r2SCAN molecular dynamics gives the recoil ejection of F from the surface of initially adsorbate-free Cu(111) slab with F added at an areal density of 9.1 nm⁻² (4.12 eV F recoil perpendicular to and away from the surface, outermost site, 3 F–Cu surface bonds, cell area 0.66 nm², 0 K, one run) a rise of the F (at 8.55 fs) of 0.53 Å, a rise of the F (at 19.05 fs) of 1.06 Å, a rise of the F (at 33.12 fs) of 1.58 Å, a rise of the F (at 47.94 fs) of 2.02 Å and a rise of the F (at 67.54 fs) of 2.53 Å.
r2SCAN molecular dynamics gives the recoil ejection of F from the surface of initially clean m-HfO₂(1̄11) carrying 0.8 added HF per nm² (F sitting 0.81 Å below the top atom, 2-fold coordinated to substrate Hf, one run after a 8.47 eV kick straight out along the normal, lateral cell area 1.31 nm², 0 K) (remark: the fragment may still share charge with the slab where its flight was stopped) a rise of the F (at 54.76 fs) of 3.56 Å.